Simulation summary

We ran PET-OMat-S (machine-learned potential) on monoclinic MnV2Te4 [Cm] (remark: doubtful: it relaxed to a cell whose proportions differ from the given one's by over 8%) and found that its bulk modulus K is 41 GPa. We ran GGA-PBEsol on rhombohedral ordered In0.375Ga0.625P0.75As0.25 [R3m] and found that its cell volume per atom is 22.7 Å3/atom. We ran rev-vdW-DF2 on triclinic PN2F5 [P1] and found that its calculated energy band gap is 7.52 eV. When Y6IrO12 [R-3] (+4.5% uniaxial strain along [0001], other dimensions held) is calculated with r²SCAN, the mean NN distance is 2.117 Å, the smallest first-neighbour distance of oxygen is 1.970 Å and the longest O–neighbour distance in the first coordination sphere is 2.336 Å. When tetragonal CaCrRh2 [P4/mmm] is calculated with r²SCAN, the ΔE_f is -0.14 eV/atom. We ran optB88-vdW on A15 Nb3Au and found that its density of states within about 0.2 eV of the Fermi energy is 1.463 states/eV per atom. We ran HSE06+D3 on monoclinic C10H8N6 [P2_1] (0.5 GPa) and found that its calculated energy band gap is 4.85 eV. When rhombohedral Y3ScO6 [R-3] (+1.5% (10-10) biaxial strain) is calculated with TASK, the calculated minimum direct band gap is 6.149 eV.